First-principles data

The nitrogen–gallium complex (N_O–Ga_Zr) in monoclinic O₂Zr (charge -1, spin 1/2, on the O site with 3 Zr at a mean 2.09 Å, about C1 symmetry, nucleus: Zr with 6 O at 2.04 to 2.27 Å and 1 N at 2.20 Å, 2.2 Å from the atom with the most spin) was studied in r²SCAN on HSE06 geometries (remark: this charge is never the stable one; the isotropic part lacks core polarization; in a test radical the isotropic part was over 25% off the all-electron value), where its anisotropic component (A∥ − A_iso)/2 of the ⁹¹Zr hyperfine tensor equals -0.99 MHz.
Within HSE06, the titanium–fluorine complex (Ti_Hf–F_O) in ordered Hf₀.₅Zr₀.₅O₂ in Pc, #7 (polar orthorhombic phase, Hf and Zr in alternate (001) planes, charge 0, spin 1/2, on the O site with 2 Hf and 1 Zr at a mean 2.11 Å, about C1 symmetry, nucleus: Zr with 7 O at 2.04 to 2.25 Å, 3.35 Å from the atom with the most spin) (remark: hardly checked against measurements for such a metal; the isotropic part lacks core polarization) is found to have an anisotropic component (A∥ − A_iso)/2 of the ⁹¹Zr hyperfine tensor of 0.29 MHz.